First-principles data

Q: What does DFT (r2SCAN) give for the Mn-Cu-Ga compound Mn3Cu3Ga2 (space group R3m)?
A: The bulk elastic modulus is 114 GPa.

Q: What does the study of a defect (r2SCAN, against HSE06's band edges) give for Mo incorporated on the Ta sublattice in calcium tantalum oxide (Ca4Ta6O19) (space group I23)?
A: The ΔEf of the defect at midgap under optimal growth conditions for its formation is -0.25 eV.

Task: estimate the DFT (r2SCAN) result for the Sc-Al compound ScAl (space group Cmcm).
Answer: mean E_vac for a set of vacancies 1.88 eV

Q: What does r2SCAN+rVV10 give for scandium rhenium antimonide (Sc6ReSb2) (space group P-62m)?
A: The theoretical density is 5.77 g/cc, the formation energy ΔEcp relative to the most competing phases is -13 meV/atom, the cohesive energy per atom is 5.00 eV per atom and the density of states at the Fermi level is 0.48 per eV per atom.

Q: What does the study of a defect (r2SCAN, against HSE06's band edges, with one trapped carrier's self-interaction removed) give for Be incorporated on the Ga sublattice in beta-Ga2Se3?
A: The ΔEf of the defect at midgap under optimal growth conditions for its formation is 0.20 eV and the E_form (lowest-energy defect site, midgap EF, growth conditions favouring the defect) is 0.20 eV.

Task: estimate the DFT (r2SCAN) result for a (001)-oriented surface of Mg-W-Pd compound Mg2WPd9 (space group P4/mmm).
Answer: surface formation energy 1.6 J/m²

Task: estimate the DFT (r2SCAN) result for lanthanum iron gallium carbide (LaFe9Ga4C) (space group I4/mcm).
Answer: modulus of rigidity 65 GPa and elastic modulus (E) 167 GPa

Q: What does PET-MAD give for scandium carbide (Sc3C4) (space group P4/mnc) (temperature: 1600)?
A: The max(αa, αb, αc) − min(αa, αb, αc) for 300–1600 K (MD, universal ML potential) is 3.8 10⁻⁶/K.

Task: estimate the the study of a defect (r2SCAN, against HSE06's band edges) result for Na incorporated on the Ca sublattice in calcium-ferrite-type CaGa2O4 (space group Pnma).
Answer: ΔEf of the defect at midgap under optimal growth conditions for its formation -0.13 eV

Q: What does r2SCAN+rVV10 give for the (0001) surface of Ge2As2Te5 (space group P-3m1)?
A: The surface formation energy is 0.2 J/m².

Q: What does r2SCAN+U give for iron titanium oxide (Fe6Ti4O15) (space group P-1)?
A: The volume per atom is 11 Å^3/atom.

Task: estimate the DFT (r2SCAN) result for He at an interstitial site in ruthenium silicide (Ru2Si3) (space group Pbcn).
Answer: single-atom helium binding energy in the host -3.08 eV, volume change on inserting one He atom 5.8 Å³ and change in the cell's net magnetic moment due to a single helium interstitial 0.00 μ_B

Task: estimate the HSE06+D3 result for Sc15In16VS48 (space group P1) (remark: the magnetic order is undecided).
Answer: magnetic moment per atom 0.0 μ_B/atom

Task: estimate the r2SCAN+rVV10 result for scandium hafnium nitride (ScHf4N5) (space group R-3m).
Answer: ΔEf -2.1 eV per atom

Q: What does DD-r2SCANH with spin-orbit coupling give for copper indium tin sulfide (CuInSnS4) (space group Imma)?
A: The energy by which the lowest direct gap exceeds the band gap with the DD-r2SCANH functional is 0.14 eV.

Task: estimate the r2SCAN+U+rVV10 result for cadmium nickel oxide (CdNi2O4) (space group I41/amd).
Answer: bulk elastic modulus 159 GPa